Na₃TaO₄ (P2/c) / r2SCAN+rVV10 / formation energy: -2.55 eV/atom
Sn₂SeCl₂ (P-3m1) / r2SCAN+rVV10 / formation energy: -0.83 eV/atom
Sn₂(BO₃)Cl (P321) / r2SCAN+rVV10 / formation energy: -1.80 eV/atom
TlCdF3 (Pm-3m) / r²SCAN / formation energy: -2.25 eV/atom
Hf₃Al₂ (P4/mbm) / r²SCAN / formation energy: -0.37 eV/atom
MgRuB (Fddd) / r²SCAN / formation energy: -0.28 eV/atom
Ni₂CrSbO₆ (R3) / r2SCAN+U / formation energy: -1.69 eV/atom
KB2F7 (P1) / r2SCAN+rVV10 / formation energy: -3.17 eV/atom
KCu₄Sb₂ (R-3m) / r²SCAN / formation energy: -0.17 eV/atom
LuYS2 (P4/mmm) / r²SCAN / formation energy: -2.15 eV/atom
BSeBr (Pnma) / r2SCAN+rVV10 / formation energy: -0.30 eV/atom
GdMn₂H₆ (F-43m) / r²SCAN / formation energy: -0.35 eV/atom
BaRhH₂ (P4/mmm) / r2SCAN+rVV10 / formation energy: -0.51 eV/atom
LiPtAs (F-43m) / r²SCAN / formation energy: -0.55 eV/atom
tetragonal Lu₂Ge₂O₇ / r²SCAN / formation energy: -2.82 eV/atom
Ni₂ZrTe₂ (P-3m1) / GGA-PBE / formation energy: -0.50 eV/atom
NeIn (P-3m1) / rev-vdW-DF2 / formation energy: 0.06 eV/atom
CaZnSi (P6₃/mmc) / r²SCAN / formation energy: -0.53 eV/atom
MgSnN₂ (P-4m2) / HSE / formation energy: -0.33 eV/atom
HfAuAl (P-62m) / r²SCAN / formation energy: -0.63 eV/atom
MgAl₂Te₂Se₂ (R-3m) / r2SCAN+rVV10 / formation energy: -0.93 eV/atom
RhReAs2Te2 (Pc) / r2SCAN+rVV10 / formation energy: -0.35 eV/atom
Mg₂P₂Se₆ (R-3) / r2SCAN+rVV10 / formation energy: -0.73 eV/atom
Na₄In₂H (Cmmm) / r2SCAN+rVV10 / formation energy: -0.18 eV/atom